We ran r²SCAN on the (111) surface plane of PtCu3 intermetallic (space group Pm-3m, cubic) (8.6 Å thick) and found that its surface energy is 1.61 J/m2.

We ran PET-MAD-S 1.6 (machine-learned potential) on the (100) surface plane of PtAuSn8 intermetallic (space group C222, orthorhombic) (12.9 Å thick) (remark: doubtful: the cells may differ in a second way, such as a distortion that only some of them made, so their differences needn't come from the stated change) and found that its surface energy is 0.54 J/m2.

When a LuScSbBi(11-20) slab (space group R3m, rhombohedral) (8.6 Å thick) is calculated with LDA (remark: doubtful: it includes the strain energy of another functional's geometry), the surface energy is 1.18 J/m2.

We ran PBEsol on a neutral phosphorus antisite on the antimony site in ordered Ga0.5Al0.5P0.5Sb0.5 (space group Cm, monoclinic) (36-atom supercell, -1.5% in-plane biaxial strain, (10-10)-oriented in the ordered crystal's frame) and found that its average outward relaxation of the first-neighbor shell around the defect is -0.200 Å and its greatest distance moved by any host atom is 0.222 Å.

We ran PBE+D3(BJ) on ordered Sn0.25Ge0.75 (space group R3m, rhombohedral) and found that its N(E) within ~0.2 eV of EF is 0.055 states/eV per atom.

We ran PET-OMat-S (machine-learned potential) on GeSi5 (space group C2/m) and found that its formation energy is 0.02 eV/atom.

We ran PBE+D3(BJ) on a 2D form of HfSeTe (space group P3m1, trigonal) (1-layer slab) and found that its work function φ is 4.76 eV.

When a nickel(110) slab (9.9 Å thick) is calculated with LDA (remark: doubtful: it includes the strain energy of another functional's geometry), the surface energy is 2.88 J/m2. In experiments on Ni (Fm-3m), the mean surface energy is 1.73 J/m².

We ran PBEsol on a lead sulfite(010) slab (space group P2_1/m, monoclinic) (10.6 Å thick) and found that its mean distance to the closest neighbouring atom is 1.726 Å, its film thickness t from the outermost nuclear positions is 10.30 Å and its shortest interatomic distance is 1.501 Å.

We ran optB88-vdW on a neutral tin antisite on the indium site (next to 10 In and 2 Sn) in In5Sn intermetallic (space group R32, rhombohedral) ((0001) biaxial strain ε = +2%, 24-atom cell, Sn-rich limit) (remark: doubtful: it includes the strain energy of another functional's geometry) and found that its defect formation energy is 0.12 eV.

When TaWMo intermetallic (space group I4mm, tetragonal) is calculated with LDA, the N(E) within ~0.4 eV of EF is 0.460 states/eV per atom.

We ran HSE06 on an ordered Hg0.5Zn0.5Se(11-20) slab (space group P3m1, trigonal) (6.2 Å thick) and found that its calculated band gap is 2.36 eV.

We ran SevenNet-0 (machine-learned potential) on neutral interstitial nitrogen in hcp aluminum (space group P6_3/mmc, hexagonal) (referenced to the elemental phases, 36 atoms per supercell, biaxial ε∥ = -2.4% in (0001)) and found that its defect formation energy is -0.76 eV.

We ran r²SCAN on ordered In0.5Al0.5P0.5Sb0.5 (space group R3m, rhombohedral) and found that its atomic volume is 27.5 Å3/atom.

When ordered Sn0.25Si0.75O2 (space group C2, monoclinic) is calculated with PBEsol, the formation energy is -2.47 eV/atom.

When a zincblende hafnium carbide(110) slab (space group F-43m, cubic) (3.6 Å thick) is calculated with LDA, the calculated band gap is 0.58 eV.